amorphous SiO₂ with a free OH coverage of 1.4 per nm², ligand transfer O* + WOF4 → O-WOF3* + F*, which hands F to a top Si atom (originally bonded to 4 O), surface area of 1.45 nm² per cell by HSE06-D3(BJ)//r2SCAN+rVV10 (remark: not checked against measurements; a higher saddle may lie on the way; one patch of a glass that a learned potential made; the site is in a strained three-membered ring; the surface is metastable, as it has a lower form) => activation energy E_a, referenced to the adsorbed state 0.86 eV, transition state energy with respect to the separated reactants -0.15 eV, reverse reaction barrier 2.02 eV, maximum energy climb along the reaction path, from any state to a later one 0.86 eV
otherwise uncovered germanium (001) surface with 2×1 periodicity, reaction NH2* → NH* + H* (decomposition of an adsorbed fragment; the group's H moves to a surface Ge atom that is three or more bonds from its site, and its N atom bonds to a surface Ge atom that is bonded to its site) at the two atoms of one dimer (Ge-NH2 and Ge-H), A = 2.56 nm² per surface cell by HSE06-D3(BJ)//r2SCAN+rVV10 (remark: r2SCAN+rVV10 missed its lab check on barriers) => ΔE‡ 2.15 eV, reverse barrier from an intermediate 1.39 eV